| crystal | space group | method | remark | net moment [μB/atom] |
|---|---|---|---|---|
| akermanite Ca2MgSi2O7 | - | HSE06 | - | 0.00 |
| Sr3SnTeS7 | R3c | r²SCANh | - | 0.00 |
| Cs2ScCrF6 | Fm-3m | r²SCAN+U | the magnetic order is undecided | 0.50 |
| Li3Be2F7 | R-3 | r2SCAN | - | 0.00 |
| AgAsSeS | Pc | r2SCAN | - | 0.00 |
| CON2S2 | P2_1/m | r²SCAN+D4 | - | 0.00 |
| Sc2CuGa3 | I-42d | r2SCAN | - | 0.00 |
| D019 YMg3 | - | PBE | - | 0.00 |
| NaBiO3 | Pnma | r2SCAN | - | 0.00 |
| Ta13Sn3 | Fm-3 | PBE | - | 0.00 |
| Sr7Mn7O19 | P2/m | r²SCAN+U | - | 0.00 |
| WTe2 | R3m | r²SCAN+rVV10 | - | 0.00 |